We ran HSE on monoclinic Sn<sub>5</sub>Te<sub>6</sub> (C2/m, no. 12) (temperature: 300) and found that its share of the heat-carrying phonons' scattering that is by four-phonon collisions at 300 K by the Boltzmann equation in HSE06 is 13.6 %, its free path beyond which half of the heat is carried at 300 K by the Boltzmann equation in HSE06 is 8.6 nm and its rise in the lattice thermal conductivity in HSE06 at 300 K with one isotope of each element is 0.3 %. When Ta2W (I4/mmm) (no spin) is calculated with r²SCAN, the shear modulus is 63 GPa and the Young's modulus is 174 GPa. When orthorhombic Sc<sub>7</sub>Ga<sub>2</sub>Te<sub>2</sub> (Imm2, no. 44) is calculated with r2SCAN+rVV10, the net magnetic moment is 0.00 μB/atom. When Zn2GeSe4 (I-4) is calculated with r2SCAN+rVV10, the shear modulus is 28 GPa and the Young's modulus is 70 GPa. We ran r²SCAN on Ni₂CuB (C2/m, #12) and found that its shear modulus is 72 GPa and its Young's modulus is 194 GPa. We ran r²SCAN on orthorhombic CdZnGe<sub>2</sub>P<sub>4</sub> (P2<sub>1</sub>2<sub>1</sub>2, no. 18) (temperature: 300) and found that its lattice thermal conductivity along c at 300 K by the Boltzmann equation in r2SCAN is 14.80 W/(m K) and its rise in the lattice thermal conductivity in r2SCAN at 300 K with one isotope of each element is 4.25 %. We ran GGA-PBEsol on monoclinic Co<sub>2</sub>GeAs (P2<sub>1</sub>/c, no. 14) and found that its formation energy is -0.38 eV/atom. When Ag3In2 (P-3m1) is calculated with r²SCAN, the volume is 21.1 Å³/atom. When monoclinic ZnAs<sub>2</sub> is calculated with r²SCAN, the shear modulus is 35 GPa and the Young's modulus is 87 GPa. We ran r2SCAN+rVV10, from the Fermi surface on MgPdZn2 (I4/mmm) and found that its mean plasma frequency is 6.90 eV. We ran r²SCAN on the monoclinic Ge<sub>2</sub>Te<sub>3</sub>(001) surface (C2, no. 5) and found that its surface energy is 0.04 J/m2. We ran r2SCAN+rVV10 on cubic TiTa<sub>2</sub>Mo (F-43m, no. 216) and found that its bulk modulus is 195 GPa. When orthorhombic RbCu<sub>2</sub>TaTe<sub>4</sub> (Ama2, no. 40) is calculated with r²SCAN, the electronic permittivity by r2SCAN is 6.90. We ran r²SCAN on cubic La<sub>3</sub>AlO (Pm-3m, no. 221) and found that its phonon-limited resistivity at 300 K along the best direction in r2SCAN, with any correction for spin-orbit coupling is 24.58 μΩ cm. When rhombohedral HgIn<sub>4</sub>As<sub>4</sub>Se (R3m, no. 160) (temperature: 300, mass of: Hg, mass: 112.4) is calculated with Boltzmann equation in r2SCAN+rVV10, with Hg's mass set to 112.4 (remark: without scattering by electrons), the mean lattice thermal conductivity at 300 K by the Boltzmann equation in r2SCAN, with one element's mass changed is 3.12 W/(m K), the lattice thermal conductivity in its best direction at 300 K by the Boltzmann equation in r2SCAN, with one element's mass changed is 3.88 W/(m K), the lattice thermal conductivity in its worst direction at 300 K by the Boltzmann equation in r2SCAN, with one element's mass changed is 1.59 W/(m K), the ratio of the best direction's lattice thermal conductivity to the worst's at 300 K by the Boltzmann equation in r2SCAN, with one element's mass changed is 2.44, the mean lattice thermal conductivity with one isotope of each element at 300 K by the Boltzmann equation in r2SCAN, with one element's mass changed is 3.12 W/(m K) and the lattice thermal conductivity along a at 300 K by the Boltzmann equation in r2SCAN, with one element's mass changed is 3.88 W/(m K). We ran the Boltzmann equation for a metal (on r2SCAN's electron-phonon coupling, with PBEsol's spin-orbit correction) on monoclinic Sc<sub>3</sub>Te<sub>2</sub>Se<sub>2</sub> (C2/m, no. 12) and found that its mean free path of electrons at 300 K in r2SCAN, with any correction for spin-orbit coupling is 8.0 nm, its phonon-limited resistivity at 300 K in r2SCAN, with any correction for spin-orbit coupling is 39.72 μΩ cm, its resistivity at 300 K of a square wire 8 nm wide in r2SCAN, with any correction for spin-orbit coupling is 52.9 μΩ cm, its Drude lifetime of the electrons at 300 K in r2SCAN, with any correction for spin-orbit coupling is 15.0 fs, its ratio of the highest to the lowest resistivity by direction is 1.80 and its phonon-limited resistivity at 300 K along the best direction is 30.85 μΩ cm. We ran r2SCAN+U on ZnCo3Fe8O16 (P-4m2) and found that its free path beyond which half of the heat is carried at 300 K by the Boltzmann equation in r2SCAN+U is 187.3 nm and its share of the heat-carrying phonons' scattering that is by four-phonon collisions at 300 K by the Boltzmann equation in r2SCAN+U is 4.5 %. When triclinic K<sub>3</sub>BiO<sub>4</sub> (P-1, no. 2) is calculated with AMSET (on r2SCAN's bands), the mobility of electrons in the photodiode is 11.9 cm²/(V s) and the mobility of holes in the photodiode is 0.5 cm²/(V s). We ran r²SCAN on the kesterite Cu<sub>2</sub>BeSnS<sub>4</sub>(112) surface (remark: may be polar) and found that its surface energy is 0.54 J/m2. When CuZnGaSe3 (Cm) is calculated with r²SCAN, the density is 5.44 g/cm³, the energy above competing phases is 15 meV/atom and the cohesive energy is 3.28 eV/atom. We ran r²SCAN on V5Si3 (I4/mcm) and found that its root-mean-square Fermi velocity is 1.92 10⁵ m/s, its plasma frequency along a is 1.89 eV, its plasma frequency along b is 1.89 eV and its plasma frequency along c is 2.19 eV. When the tetragonal Pt<sub>4</sub>Au<sub>5</sub>(301) surface (I4/mmm, no. 139) is calculated with r²SCAN, the surface energy is 1.21 J/m2. When trigonal CaZn<sub>2</sub>As<sub>2</sub> (P-3m1, no. 164) is calculated with r2SCAN with spin-orbit coupling, the inversion energy by r2SCAN (negative if inverted) is 0.81 eV. When the monoclinic Bi<sub>3</sub>Te<sub>2</sub>Se<sub>2</sub>(001) surface (C2/m, no. 12) is calculated with r2SCAN+rVV10, the surface energy is 0.29 J/m2. We ran linear response in PBEsol on Ti2GaGe3 (Amm2) and found that its electron-phonon coupling λ is 0.20. We ran r2SCAN+rVV10 on rhombohedral Ta<sub>8</sub>Ru (R-3, no. 148) and found that its bulk modulus is 220 GPa. When NiGeO2 (P1) is calculated with r2SCAN+U, the free path beyond which half of the heat is carried at 300 K by the Boltzmann equation in r2SCAN+U is 21.0 nm and the share of the heat-carrying phonons' scattering that is by four-phonon collisions at 300 K by the Boltzmann equation in r2SCAN+U is 25.0 %. When rhombohedral Zr<sub>3</sub>O (R32, no. 155) is calculated with r²SCAN, the density is 6.69 g/cm³, the energy above competing phases is -12 meV/atom, the cohesive energy is 6.50 eV/atom and the states at Fermi level is 0.37 per eV per atom. We ran r2SCAN+rVV10 on the orthorhombic Rb<sub>2</sub>Te<sub>3</sub>(201) surface (Pnma, no. 62) and found that its surface energy is 0.24 J/m2. We ran HSE on orthorhombic LaScS<sub>3</sub> (Pnma, no. 62) and found that its theoretical band gap is 2.79 eV. We ran r2SCAN+U, with HSE06's ε∞ on inverse spinel NiFe<sub>2</sub>O<sub>4</sub> (Imma, no. 74) and found that its highest vibration at Γ, with the longitudinal shift is 707 cm⁻¹ and its static birefringence is 0.42. We ran r²SCAN on orthorhombic Cu<sub>2</sub>ZnGeTe<sub>2</sub>S<sub>2</sub> (Pmn2<sub>1</sub>, no. 31) and found that its volume is 22.6 Å³/atom.